Simulation summary

Calculations on the aqueous cleavage of the Si-O bond of Si(CH3)3-OSi(OH)3 (a cluster model of a silylated oxide or low-k film) by F⁻ with NH4⁺ (3 further explicit waters, etchant at 1 mol/L, its parts already together, associative path) with ωB97M-V/C-PCM//B3LYP-D4 (remark: this method missed its lab check) yield a ΔG‡(25 °C, largest rise from reactants or any earlier minimum) of 89.2 kJ mol⁻¹ and a log10 k (Eyring, per bond, k in s⁻¹, 25 °C, 1 M preassociated etchant) of -2.8.
Calculations on an In atom (with a share of the trapped electrons; neighbours O at 2.09, 2.18, 2.24, 2.33 and 2.39 Å; nearest metal Ga at 2.59 Å; 1.96 Å from the defect) at an O vacancy (charge 0; the missing O was bonded to 1 In, 1 Ga and 1 Zn; nearest metals Ga at 1.6 Å, Zn at 1.8 Å, In at 2.0 Å, Zn at 3.4 Å and Ga at 3.5 Å) in amorphous In-Ga-Zn-O (In:Ga:Zn = 1:2:1) with LAK ΔSCF on r2SCAN geometries (remark: not checked against measurements; a learned potential made the glass) yield a XPS chemical shift ΔE$_{b}$ of the In 3d level relative to its mean in the defect-free film of -0.09 eV.